{"compound": "ordered Mg0.4Hg0.6Se0.8Te0.2", "space_group": "Imm2, orthorhombic", "method": "r²SCAN", "remark": "doubtful: the gap is so narrow that the bands may be inverted", "mean electron mass [electron masses]": 0.06}